Crystal; Space group; Case; Functional; Remark; Result
BiSb3Se4Te2; R3m, No. 160; -; DFT-HSE06; -; electron effective mass 0.15 electron masses
ordered In0.5Al0.5Sn; P4/mmm, No. 123; -; DFT-PBEsol; -; volume 24 Å³ per atom
Mg5SSe4; I4/mmm; -; MACE-MPA-0 (machine-learned potential); -; volume 20 Å³ per atom
Ba4SiGeTe8; Pm, No. 6; -; DFT-r2SCAN; -; "hole mass (harmonic mean over directions) 0.389 m_e; energy of mixing from Ba2SiTe4 and Ba2GeTe4 in the P21/m structure 0.480 meV/atom"
Ga3AlN2Sb2; Cmm2, No. 35; -; DFT-HSE06; without LO-TO splitting; highest zone-center phonon 675 cm⁻¹
A15 V3Ir; Pm-3n, No. 223; under uniaxial strain of +1.5% in the [001] direction; DFT-r2SCAN; -; lowest optical phonon at the zone centre (negative if imaginary) 135.4 cm⁻¹
Sr3BrCl5; Amm2, No. 38; -; DFT-HSE06; -; theoretical band gap 6.2 eV
MgCdGe2P4; I-4, No. 82; -; r2SCAN+SOC; -; theoretical band gap 1.7 eV
SrCaPd2Si2; P4mm, No. 99; -; DFT-PBEsol; -; "density 5.195 g/cm³; mean distance to the nearest neighbour 2.693 Å; lattice constant a 4.283 Å; lattice constant c 6.911 Å; mean distance from the Pd site to its 4 nearest neighbours 2.476 Å"
Hf3S3SeTe2; P31m, No. 157; +1.12% shear, axes [11-20] and [0001]; r2SCAN+D3(BJ); without LO-TO splitting; highest zone-center phonon 291 cm⁻¹
Ca4Ir3RhAg2; Cm, No. 8; -; DFT-PBEsol; -; bulk modulus 95 GPa
MoIr5; Cmmm; at 8 GPa; DFT-r2SCAN; without LO-TO splitting; highest zone-center phonon 239 cm⁻¹
Lu2PdAg; P4/mmm, No. 123; -; MACE-MPA-0 (machine-learned potential); -; lowest optical phonon at the zone centre (negative if imaginary) 56.02 cm⁻¹
MgPt2Ni; Cmmm, No. 65; +4.5% shear, axes [010] and [100]; mBEEF; -; magnetic moment 0.3 μB per atom
TaVCu6Zn4; I4/mmm, No. 139; under an applied pressure of 15 GPa; DFT-PBEsol; -; density of states within about 0.4 eV of the Fermi level 0.453 states/eV per atom
Rb2PBr5; I4mm; -; DFT-HSE06; -; volume 37 Å³ per atom